Simulation summary

PET-OMat-S (machine-learned potential) predicts that SmLaCrGa6 (space group F-43m) has a lowest zone-centre optic mode frequency (negative when imaginary) of 68.71 1/cm.